Simulation summary

DFT (r2SCAN) predicts that RbAg3Cd2 (P6/mmm) has a ΔH_f of -0.02 eV per atom.